Calculated properties

At the SOGGA level, monoclinic Ag3Au2 (space group No. 12) shows an E_f of -0.1 eV per atom.

At the r²SCAN level, Ru3Pd3Ge2Si (space group P-6) shows an E_f of -0.2 eV per atom.